With r2SCAN+rVV10, we obtain for LiMg2AgAs2 (I-42d) an E_form of -0.6 eV/atom.